compound  symmetry  system  theory  remark  result
monoclinic HfO2  P21/c  F on O's site, on the O site with 3 Hf neighbours at a mean 2.08 Å, net spin 1 μB at charge 0 and 0 μB at charge -1  DD-r²SCAN  a lower electronic state was found; such barriers missed their lab check, and real ones can be far lower  classical activation energy for electron capture at charge 0, from the CC diagram 0.04 eV; ΔEb for e⁻ capture (Marcus), initial charge state 0 0.04 eV
formerly bare c-TaN(100) after exchanging 7.8 N per nm² for F at 3 F per N  -  simulation cell with a 0.77 nm² cross-section parallel to the surface  r²SCAN+rVV10  a rebuilt layer, which a real surface needn't reach; from a provisional projection; r2SCAN+rVV10's magnetism here may be an artefact; the slab may be too thin; the starting surface has a lower form  average ICOHP of the intact Ta–N back bonds before surface modification (lifted surface Ta bonded to 2 added F) -3.19 eV; ICOHP_avg of retained Ta–N back bonds following the modification step (lifted surface Ta coordinated by 2 introduced F) -3.82 eV
hydroxylated wurtzite ZnO(0001), with 5.6 bridging OH per nm²  -  inhibitor layer of aniline (bound by aniline + OH* → C6H6N* + H2O), 1.44 nm² cell  optB88-vdW//r²SCAN+rVV10  r2SCAN+rVV10 missed its lab check on layers' densities and losses; the full layer is unfavourable at 200 °C and 100 Pa  saturation uptake per unit area, until sites run out or further molecules gain over 0.8 eV less than the first 4.9 molecules per nm²
InGaZnO4 (indium gallium zinc oxide)  P2/m, #10  point defect Mn_Ga, ordered-cation model, N↑ − N↓ equivalent to 3 μB at q = +1 and 4 μB at q = 0  HISS  such values missed their lab check  emission FWHM at 0 K for electron capture in charge state +1 0.60 eV
Si (elemental silicon)  -  (V_Si + As_Si) complex, charge 0, spin 1/2, about Cs symmetry, nucleus: Si with 3 Si at 2.36 to 2.49 Å, 3.66 Å from the atom with the most spin, mean of 2 alike  r²SCAN on HSE06 geometries  -  site spin magnetisation (Voronoi-cell integration) 0.023 electrons
AlF adsorbed on the Mo(110) surface  -  -  r²SCAN+rVV10//rev-vdW-DF2  the same calculation in rev-vdW-DF2 missed its lab check  adsorption energy E_ads (negative = bound) -3.03 eV; formation energy referenced to solid Al and gas-phase HF and H2 -2.57 eV
gas-phase reaction PCl3 + HF → PFCl2 + HCl  -  -  PBE0-D3(BJ)  -  ΔH_rxn at 298 K -24.7 kJ mol⁻¹; reaction entropy ΔSr (298 K, 1 bar) 10 J/(mol K)
product-side complex in the gas-phase protolytic ligand exchange WOF4 + HI → WOF3I + HF  -  singlet state  r²SCAN-D4//ωB97X-D3(BJ)  not checked against measurements  H_rel (298 K, separated reactants as zero) 6.9 kJ mol⁻¹
AlN(0001) with a mixed 3:1 NH2:NH3 termination, one group on every top Al atom  -  reaction N-H* + Ru(C6H6)(chd) → N-Ru(chd)(C6H6·H)* (Ru(C6H6)(chd) = (benzene)(1,3-cyclohexadiene)ruthenium), cell footprint 1.00 nm²  rev-vdW-DF2//r²SCAN+rVV10  not checked against measurements; the polar slab has an unscreened field  reaction energy with the products still adsorbed, referenced to the separated reactants 2.04 eV
gas-phase dissociation Htriaz⁺ (rearranged) → (CH3)2CHNHNNC(CH3)2 + H⁺  -  parent molecule: 1,3-diisopropyltriazene  ωB97M-V//ωB97X-D3(BJ)  not checked against measurements; the ion is at best metastable  reaction energy for dissociation at 0 K 9.29 eV
an isolated pair of neutral Mn and Ni atoms  -  lowest electronic state found, head-on collision, by centre-of-mass energy  scalar-relativistic CCSD(T)  not checked against measurements; less sure, as one determinant describes the pair poorly  minimum interatomic separation R_min in a collision at 1 eV 1.775 Å; minimum interatomic separation R_min in a collision at 3 eV 1.600 Å; minimum interatomic separation R_min in a collision at 10 eV 1.387 Å; minimum interatomic separation R_min in a collision at 1000 eV 0.518 Å
the gas-phase reaction SnMe3(OEt) → SnMe3(OH) + C2H4  -  -  ωB97M(2)//PBE0-D3(BJ)  not checked against measurements  single-step enthalpy barrier at 298 K 256.2 kJ mol⁻¹